Computed values

Crystal	Symmetry	Functional	Result
orthorhombic BaCdH4	No. 36	r2SCAN	calculated density 4.75 g/cm³; E_coh 2.37 eV per atom
tetragonal MnGaAl	No. 123	r2SCAN	magnetic moment per atom 0.0 μ_B/atom